Computed values

Crystal  Symmetry  Functional  Remark  TO phonon at Γ [cm⁻¹]  experimental value
rock-salt SrO  Fm-3m  vdW-DF2  -  203  zone-centre TO phonon = 227 cm⁻¹
fluorite-type SrF₂  -  r²SCAN-L  -  223  zone-centre TO phonon = 223 cm⁻¹
cubic ZrO2  Fm-3m  r²SCAN0  -  266  zone-centre TO phonon = 354 cm⁻¹ (fluorite)
cubic BAs  -  PET-OMAD, harmonic, on a structure that the potential relaxed and DFT didn't  -  688  zone-centre TO phonon = 704 cm⁻¹ (zincblende, 11B-dominated mode in natural-isotope BAs, no LO-TO splitting observed, Raman spectroscopy)
ZnCr2O4  Fd-3m  DFT-HSE06  the highest polar mode's  610  -
NaCl-type NaI  -  rev-vdW-DF2  -  118  zone-centre TO phonon = 117 cm⁻¹ (infrared reflectivity oscillator fit)
LaVO4  P21/c  DFT-PBEsol  the highest polar mode's  873  -
orthorhombic Cs₂SO₄  -  HSEsol  the highest polar mode's  1176  -
Nd2Zr2O7  Fd-3m  r²SCAN0  the highest polar mode's  516  -
Sc₃CrO₆  R3̄  PBE+U  the highest polar mode's  606  -
Li₃NiCoMnO₆  C2  HSE06+D3  the highest polar mode's  649  -
cubic SiP₂O₇  Pa3̄  revPBE+D3  the highest polar mode's  1181  -